First-principles data

compound	system	method	remark	result
a-GaZnO (Ga:Zn = 1:2)	O atom (neighbours Ga at 1.82 Å (which has 3 O), Zn at 1.92 Å (4 O), Zn at 1.96 Å (4 O); 3.38 Å from the defect) at an O vacancy holding one H (charge 0; as H on metal; the missing O was bonded to 1 Ga and 2 Zn; nearest metals Zn at 1.7 Å, Ga at 1.9 Å, Zn at 2.3 Å, Zn at 3.2 Å and Zn at 3.4 Å)	LAK on r2SCAN geometries	a learned potential made the glass; it may ionize in a larger cell; this form is never the stable one in HSE06	local s spin magnetization inside the PAW sphere 0.006 electrons; on-site p spin magnetisation within the PAW radius 0.066 electrons
amorphous InGaZnO4 of low density (4.75 g/cm³)	O atom (neighbours Zn at 1.89 Å (which has 3 O), Zn at 1.89 Å (4 O), In at 2.11 Å (4 O); 4.36 Å from the defect) at an O vacancy holding one H (charge 0; as H on metal; the missing O was bonded to 3 In; nearest metals In at 2.2 Å, In at 2.3 Å, In at 2.4 Å, Zn at 3.2 Å and In at 3.7 Å)	HSE06 on r2SCAN geometries	a learned potential made the glass; it may ionize in a larger cell; this form is never the stable one in HSE06	local s spin magnetization inside the PAW sphere 0.004 electrons; on-site p spin magnetisation within the PAW radius 0.035 electrons
a-GaZnO (Ga:Zn = 5:1)	H atom (neighbours Ga at 1.69 Å (which has 3 O), Ga at 1.78 Å (4 O), Ga at 2.10 Å (3 O); nearest O at 2.46 and 2.48 Å) at an O vacancy holding one H (charge 0; as H on metal; the missing O was bonded to 3 Ga; nearest metals Ga at 1.6 Å, Ga at 1.7 Å, Ga at 2.3 Å, Ga at 3.3 Å and Ga at 3.4 Å)	LAK on r2SCAN geometries	a learned potential made the glass; this form is never the stable one in HSE06	local s spin magnetization inside the PAW sphere 0.066 electrons
a-In2O3	H atom (neighbours In at 1.86 Å (which has 5 O), In at 1.93 Å (5 O); nearest O at 2.47 and 2.51 Å) at an O vacancy with one H 3.3 Å away (charge 0; as H on metal; the missing O was bonded to 3 In; the metals nearest to the vacant site are In at 1.6 Å, In at 2.1 Å, In at 2.4 Å, In at 3.1 Å and In at 3.8 Å)	HSE06 on r2SCAN geometries	a learned potential made the glass; this form is never the stable one in HSE06	local s spin magnetization inside the PAW sphere 0.003 electrons
a-GaZnO (Ga:Zn = 2:1)	Ga atom (neighbours O at 1.85, 1.94, 1.95, 1.96 and 1.98 Å; nearest metal Ga at 3.09 Å; 4.43 Å from the defect) at an O vacancy (charge +1; the missing O was bonded to 2 Ga and 1 Zn; nearest metals Ga at 1.7 Å, Zn at 2.3 Å, Ga at 3.1 Å, Ga at 3.3 Å and Ga at 3.4 Å)	LAK on r2SCAN geometries	a learned potential made the glass; it may ionize in a larger cell; this form is never the stable one in HSE06	local s spin magnetization inside the PAW sphere 0.002 electrons; on-site p spin magnetisation within the PAW radius 0.000 electrons; d component of the site-projected spin magnetisation (PAW sphere) 0.000 electrons
a-InGaZnO (In:Ga:Zn = 2:1:3)	Zn atom (neighbours O at 1.85, 1.87 and 2.10 Å; nearest metal Zn at 2.64 Å; 2.03 Å from the defect) at an O vacancy with one H 3.5 Å away (charge 0; as H on metal; the missing O was bonded to 1 Ga and 3 Zn; the metals nearest to the vacant site are Zn at 1.6 Å, Zn at 2.0 Å, Zn at 2.0 Å, Zn at 2.2 Å and Zn at 3.2 Å)	HSE06 on r2SCAN geometries	a learned potential made the glass; this form is never the stable one in HSE06	local s spin magnetization inside the PAW sphere 0.011 electrons; on-site p spin magnetisation within the PAW radius 0.025 electrons; d component of the site-projected spin magnetisation (PAW sphere) 0.016 electrons
a-InGaZnO (In:Ga:Zn = 1:3:6)	O atom (neighbours Zn at 1.85 Å (which has 3 O), Zn at 1.98 Å (5 O), In at 2.17 Å (4 O); 2.78 Å from the defect) at an O vacancy holding one H (charge 0; as H on metal; the missing O was bonded to 1 In, 1 Ga and 2 Zn; nearest metals Ga at 1.9 Å, Zn at 2.0 Å, Zn at 2.3 Å, In at 2.8 Å and Ga at 3.6 Å)	HSE06 on r2SCAN geometries	a learned potential made the glass; it may ionize in a larger cell; this form is never the stable one in HSE06	local s spin magnetization inside the PAW sphere 0.009 electrons; on-site p spin magnetisation within the PAW radius 0.054 electrons
a-InGaZnO (In:Ga:Zn = 3:2:1)	O atom (neighbours Ga at 1.87 Å (which has 3 O), In at 2.14 Å (5 O), In at 2.28 Å (6 O), In at 2.49 Å (5 O); 2.58 Å from the defect) at an O vacancy with one H 3.4 Å away (charge 0; as H on metal; the missing O was bonded to 2 In and 2 Ga; the metals nearest to the vacant site are Ga at 1.9 Å, In at 2.0 Å, Zn at 2.2 Å, Ga at 2.9 Å and Zn at 3.7 Å)	LAK on r2SCAN geometries	a learned potential made the glass; this form is never the stable one in HSE06	local s spin magnetization inside the PAW sphere 0.008 electrons; on-site p spin magnetisation within the PAW radius 0.127 electrons
a-InGaZnO (In:Ga:Zn = 10:1:1)	O atom (neighbours In at 2.10 Å (which has 4 O), In at 2.11 Å (6 O), In at 2.12 Å (5 O), Zn at 2.49 Å (5 O); 3.54 Å from the defect) at an O vacancy holding one H (charge 0; as H on metal; the missing O was bonded to 2 In and 1 Ga; nearest metals In at 2.1 Å, Ga at 2.2 Å, In at 2.4 Å, Zn at 3.8 Å and In at 3.9 Å)	r2SCAN meta-GGA	a learned potential made the glass; it may ionize in a larger cell; this form is never the stable one in HSE06	local s spin magnetization inside the PAW sphere 0.005 electrons; on-site p spin magnetisation within the PAW radius 0.062 electrons
amorphous In-Ga-Zn oxide (In:Ga:Zn = 1:4:1)	In atom (neighbours O at 2.07, 2.09, 2.16, 2.20 and 2.38 Å; nearest metal Ga at 3.03 Å; 4.32 Å from the defect) at an O vacancy holding one H (charge 0; as H on metal; the missing O was bonded to 1 In and 2 Ga; nearest metals Ga at 1.7 Å, Ga at 2.1 Å, In at 3.0 Å, Ga at 3.2 Å and Ga at 3.3 Å)	r2SCAN meta-GGA	a learned potential made the glass; it may ionize in a larger cell; this form is never the stable one in HSE06	local s spin magnetization inside the PAW sphere 0.004 electrons; on-site p spin magnetisation within the PAW radius -0.001 electrons; d component of the site-projected spin magnetisation (PAW sphere) 0.001 electrons
a-InGaZnO (In:Ga:Zn = 2:1:1)	H atom (neighbours Zn at 1.68 Å (which has 3 O), Zn at 1.77 Å (3 O), In at 2.44 Å (4 O); nearest O at 2.59 and 2.69 Å) at an O vacancy with one H 2.0 Å away (charge 0; as H on metal; the missing O was bonded to 1 In, 1 Ga and 1 Zn; the metals nearest to the vacant site are Ga at 1.7 Å, In at 2.3 Å, Zn at 2.6 Å, Zn at 2.9 Å and Ga at 3.4 Å)	r2SCAN meta-GGA	a learned potential made the glass; this form is never the stable one in HSE06	local s spin magnetization inside the PAW sphere 0.023 electrons
amorphous In-Ga-Zn oxide (In:Ga:Zn = 5:1:6)	H atom (neighbours Ga at 1.62 Å (which has 3 O), In at 2.13 Å (3 O); nearest O at 2.74 and 2.82 Å) at an O vacancy holding one H (charge 0; as H on metal; the missing O was bonded to 1 In, 1 Ga and 1 Zn; nearest metals Ga at 2.0 Å, In at 2.1 Å, Zn at 2.5 Å, Zn at 3.3 Å and Zn at 3.7 Å)	r2SCAN meta-GGA	a learned potential made the glass; it may ionize in a larger cell; this form is never the stable one in HSE06	local s spin magnetization inside the PAW sphere 0.024 electrons
a-InGaZnO (In:Ga:Zn = 1:1:2)	H atom (neighbours Ga at 1.51 Å (which has 3 O), Zn at 2.15 Å (4 O); nearest O at 2.14 and 2.47 Å) at an O vacancy with one H 3.4 Å away (charge 0; as H on metal; the missing O was bonded to 2 Ga and 1 Zn; the metals nearest to the vacant site are Ga at 1.3 Å, Ga at 2.0 Å, Zn at 2.6 Å, Zn at 3.1 Å and Zn at 3.4 Å)	HSE06 on r2SCAN geometries	a learned potential made the glass; this form is never the stable one in HSE06	local s spin magnetization inside the PAW sphere 0.001 electrons
a-InGaZnO (In:Ga:Zn = 2:3:1)	Ga atom (neighbours O at 1.83, 1.84 and 1.90 Å; nearest metal Zn at 2.91 Å; 1.83 Å from the defect) with the most spin in its sphere at an O vacancy (charge +1; the missing O was bonded to 1 In and 2 Ga; nearest metals Ga at 1.8 Å, In at 2.0 Å, Ga at 2.2 Å, Zn at 3.0 Å and In at 3.2 Å)	HSE06 on r2SCAN geometries	a learned potential made the glass; this form is never the stable one in HSE06	local s spin magnetization inside the PAW sphere 0.069 electrons; on-site p spin magnetisation within the PAW radius 0.097 electrons; d component of the site-projected spin magnetisation (PAW sphere) 0.014 electrons
a-InGaO (In:Ga = 1:1)	H atom (neighbours In at 1.89 Å (which has 4 O), In at 1.99 Å (5 O); nearest O at 2.59 and 2.83 Å) at an O vacancy holding one H (charge 0; as H on metal; the missing O was bonded to 2 In and 1 Ga; nearest metals Ga at 2.0 Å, In at 2.0 Å, In at 2.1 Å, In at 3.7 Å and Ga at 3.7 Å)	HSE06 on r2SCAN geometries	a learned potential made the glass; it may ionize in a larger cell; this form is never the stable one in HSE06	local s spin magnetization inside the PAW sphere 0.029 electrons
a-InZnO (In:Zn = 1:2)	In atom (neighbours O at 2.10, 2.16, 2.19, 2.20 and 2.23 Å; nearest metal Zn at 2.95 Å; 2.63 Å from the defect) at an O vacancy with one H 3.9 Å away (charge 0; as H on metal; the missing O was bonded to 1 In and 3 Zn; the metals nearest to the vacant site are In at 1.9 Å, Zn at 1.9 Å, In at 2.4 Å, In at 2.6 Å and Zn at 3.2 Å)	r2SCAN meta-GGA	a learned potential made the glass; it may ionize in a larger cell; this form is never the stable one in HSE06	local s spin magnetization inside the PAW sphere 0.002 electrons; on-site p spin magnetisation within the PAW radius 0.001 electrons; d component of the site-projected spin magnetisation (PAW sphere) 0.001 electrons
amorphous In-Zn oxide (In:Zn = 1:1)	O atom (neighbours Zn at 1.95 Å (which has 2 O), Zn at 1.98 Å (4 O), In at 2.10 Å (4 O), In at 2.39 Å (6 O); 3.16 Å from the defect) at an O vacancy holding one H (charge 0; as H on metal; the missing O was bonded to 1 In and 2 Zn; nearest metals Zn at 1.8 Å, Zn at 1.9 Å, In at 2.7 Å, Zn at 3.2 Å and Zn at 3.7 Å)	r2SCAN meta-GGA	a learned potential made the glass; this form is never the stable one in HSE06	local s spin magnetization inside the PAW sphere 0.005 electrons; on-site p spin magnetisation within the PAW radius 0.048 electrons
a-InGaZnO (In:Ga:Zn = 4:2:3)	Zn atom (neighbours O at 1.94, 1.95, 1.98 and 2.35 Å; nearest metal Ga at 2.87 Å; 1.92 Å from the defect) at an O vacancy with one H 3.1 Å away (charge 0; as H on metal; the missing O was bonded to 1 In, 1 Ga and 2 Zn; the metals nearest to the vacant site are Zn at 1.9 Å, In at 2.2 Å, In at 2.4 Å, Ga at 2.7 Å and Ga at 3.4 Å)	LAK on r2SCAN geometries	a learned potential made the glass; it may ionize in a larger cell; this form is never the stable one in HSE06	local s spin magnetization inside the PAW sphere 0.015 electrons; on-site p spin magnetisation within the PAW radius 0.012 electrons; d component of the site-projected spin magnetisation (PAW sphere) 0.007 electrons
a-InGaZnO (In:Ga:Zn = 1:1:4)	In atom (neighbours O at 2.03, 2.15, 2.19 and 2.26 Å; H at 1.78 Å; nearest metal Zn at 3.00 Å; 1.78 Å from the defect) at an O vacancy with one H 2.5 Å away (charge 0; as H on metal; the missing O was bonded to 1 In, 1 Ga and 2 Zn; the metals nearest to the vacant site are Ga at 1.8 Å, Zn at 2.1 Å, In at 2.4 Å, Zn at 2.5 Å and Ga at 3.3 Å)	HSE06 on r2SCAN geometries	a learned potential made the glass; this form is never the stable one in HSE06	local s spin magnetization inside the PAW sphere -0.002 electrons; on-site p spin magnetisation within the PAW radius 0.002 electrons; d component of the site-projected spin magnetisation (PAW sphere) 0.003 electrons
a-InZnO (In:Zn = 2:1)	In atom (neighbours O at 2.10, 2.13, 2.14, 2.14 and 2.15 Å; nearest metal Zn at 3.07 Å; 4.04 Å from the defect) at an O vacancy with one H 2.6 Å away (charge 0; as H on metal; the missing O was bonded to 3 In and 1 Zn; the metals nearest to the vacant site are In at 1.8 Å, Zn at 1.9 Å, In at 2.2 Å, In at 2.7 Å and In at 3.4 Å)	LAK on r2SCAN geometries	a learned potential made the glass; the structure isn't a minimum in HSE06; it may ionize in a larger cell; this form is never the stable one in HSE06	local s spin magnetization inside the PAW sphere 0.002 electrons; on-site p spin magnetisation within the PAW radius -0.001 electrons; d component of the site-projected spin magnetisation (PAW sphere) 0.000 electrons
a-InZnO (In:Zn = 1:5)	Zn atom (neighbours O at 1.87, 2.00 and 2.01 Å; nearest metal In at 2.86 Å; 2.04 Å from the defect) at an O vacancy with one H 3.3 Å away (charge 0; as H on metal; the missing O was bonded to 4 Zn; the metals nearest to the vacant site are In at 1.8 Å, Zn at 2.0 Å, Zn at 2.1 Å, In at 2.5 Å and Zn at 3.4 Å)	LAK on r2SCAN geometries	a learned potential made the glass; it may ionize in a larger cell; this form is never the stable one in HSE06	local s spin magnetization inside the PAW sphere 0.048 electrons; on-site p spin magnetisation within the PAW radius 0.049 electrons; d component of the site-projected spin magnetisation (PAW sphere) 0.004 electrons
a-GaZnO (Ga:Zn = 1:5)	O atom (neighbours Zn at 1.95 Å (which has 4 O), Zn at 1.96 Å (3 O), Zn at 2.00 Å (3 O), Zn at 2.02 Å (4 O); 2.86 Å from the defect) at an O vacancy holding one H (charge 0; as H on metal; the missing O was bonded to 5 Zn; nearest metals Zn at 2.0 Å, Zn at 2.2 Å, Zn at 2.2 Å, Zn at 2.4 Å and Zn at 2.5 Å)	HSE06 on r2SCAN geometries	a learned potential made the glass; it may ionize in a larger cell; this form is never the stable one in HSE06	local s spin magnetization inside the PAW sphere 0.010 electrons; on-site p spin magnetisation within the PAW radius 0.029 electrons
a-Ga2O3	Ga atom (neighbours O at 1.81, 1.92, 1.97 and 2.05 Å; H at 1.70 Å; nearest metal Ga at 3.01 Å; 1.7 Å from the defect) at an O vacancy holding one H (charge 0; as H on metal; the missing O was bonded to 3 Ga; nearest metals Ga at 1.9 Å, Ga at 2.2 Å, Ga at 2.3 Å, Ga at 3.0 Å and Ga at 3.5 Å)	LAK on r2SCAN geometries	a learned potential made the glass; this form is never the stable one in HSE06	local s spin magnetization inside the PAW sphere 0.009 electrons; on-site p spin magnetisation within the PAW radius 0.010 electrons; d component of the site-projected spin magnetisation (PAW sphere) 0.003 electrons
a-InGaZnO (In:Ga:Zn = 4:1:1)	O atom (neighbours Zn at 1.97 Å (which has 4 O), In at 2.09 Å (5 O), In at 2.09 Å (3 O); 3.5 Å from the defect) at an O vacancy with one H 4.2 Å away (charge 0; as H on metal; the missing O was bonded to 1 In and 2 Ga; the metals nearest to the vacant site are In at 1.9 Å, Zn at 2.0 Å, In at 2.4 Å, In at 2.5 Å and Ga at 3.4 Å)	LAK on r2SCAN geometries	a learned potential made the glass; the structure isn't a minimum in HSE06; this form is never the stable one in HSE06	local s spin magnetization inside the PAW sphere 0.004 electrons; on-site p spin magnetisation within the PAW radius 0.065 electrons
a-InGaZnO (In:Ga:Zn = 2:1:2)	In atom (neighbours O at 2.06, 2.11, 2.19, 2.26, 2.29 and 2.49 Å; nearest metal Ga at 2.86 Å; 5.68 Å from the defect) at an O vacancy holding one H (charge 0; as H on metal; the missing O was bonded to 2 In and 1 Zn; nearest metals Zn at 1.8 Å, In at 2.2 Å, In at 2.3 Å, Zn at 2.9 Å and Ga at 3.5 Å)	LAK on r2SCAN geometries	a learned potential made the glass; it may ionize in a larger cell; this form is never the stable one in HSE06	local s spin magnetization inside the PAW sphere 0.006 electrons; on-site p spin magnetisation within the PAW radius 0.005 electrons; d component of the site-projected spin magnetisation (PAW sphere) 0.002 electrons
amorphous In-Ga oxide (In:Ga = 1:2)	Ga atom (neighbours O at 1.81, 1.85 and 1.90 Å; H at 1.58 Å; nearest metal In at 2.95 Å; 1.58 Å from the defect) at an O vacancy holding one H (charge 0; as H on metal; the missing O was bonded to 1 In and 3 Ga; nearest metals Ga at 1.4 Å, Ga at 2.2 Å, In at 2.3 Å, Ga at 2.7 Å and Ga at 3.3 Å)	r2SCAN meta-GGA	a learned potential made the glass; it may ionize in a larger cell; this form is never the stable one in HSE06	local s spin magnetization inside the PAW sphere 0.043 electrons; on-site p spin magnetisation within the PAW radius 0.044 electrons; d component of the site-projected spin magnetisation (PAW sphere) 0.001 electrons
a-InGaO (In:Ga = 1:5)	O atom (neighbours Ga at 1.85 Å (which has 4 O), Ga at 1.89 Å (4 O), Ga at 1.94 Å (3 O); 3.32 Å from the defect) at an O vacancy with one H 2.1 Å away (charge 0; as H on metal; the missing O was bonded to 3 Ga; the metals nearest to the vacant site are Ga at 1.7 Å, Ga at 2.2 Å, Ga at 2.4 Å, Ga at 3.2 Å and Ga at 3.4 Å)	LAK on r2SCAN geometries	a learned potential made the glass; this form is never the stable one in HSE06	local s spin magnetization inside the PAW sphere 0.009 electrons; on-site p spin magnetisation within the PAW radius 0.055 electrons
amorphous In-Zn oxide (In:Zn = 5:1)	In atom (neighbours O at 2.03, 2.08, 2.10, 2.13 and 2.23 Å; nearest metal In at 3.26 Å; 2.76 Å from the defect) at interstitial H (charge 0; as H on metal; nearest metals Zn at 1.8 Å, In at 2.2 Å, In at 2.8 Å, In at 3.0 Å and Zn at 3.1 Å)	r2SCAN meta-GGA	a learned potential made the glass; the structure isn't a minimum in HSE06; this form is never the stable one in HSE06	local s spin magnetization inside the PAW sphere -0.002 electrons; on-site p spin magnetisation within the PAW radius -0.002 electrons; d component of the site-projected spin magnetisation (PAW sphere) 0.001 electrons
a-InGaO (In:Ga = 3:1)	O atom (neighbours Ga at 1.82 Å (which has 3 O), In at 2.19 Å (6 O), In at 2.24 Å (6 O), In at 2.56 Å (6 O); 2.87 Å from the defect) at an O vacancy (charge +1; the missing O was bonded to 2 In and 1 Ga; nearest metals Ga at 1.7 Å, In at 2.3 Å, In at 2.4 Å, In at 3.1 Å and Ga at 3.5 Å)	LAK on r2SCAN geometries	a learned potential made the glass; this form is never the stable one in HSE06	local s spin magnetization inside the PAW sphere 0.004 electrons; on-site p spin magnetisation within the PAW radius 0.070 electrons
a-GaZnO (Ga:Zn = 1:1)	Ga atom (neighbours O at 1.84, 1.85, 1.85 and 1.89 Å; nearest metal Zn at 3.19 Å; 4.93 Å from the defect) at an O vacancy holding one H (charge 0; as H on metal; the missing O was bonded to 1 Ga and 3 Zn; nearest metals Zn at 1.8 Å, Zn at 1.9 Å, Ga at 1.9 Å, Ga at 2.9 Å and Zn at 3.0 Å)	r2SCAN meta-GGA	a learned potential made the glass; it may ionize in a larger cell; this form is never the stable one in HSE06	local s spin magnetization inside the PAW sphere 0.009 electrons; on-site p spin magnetisation within the PAW radius 0.004 electrons; d component of the site-projected spin magnetisation (PAW sphere) 0.001 electrons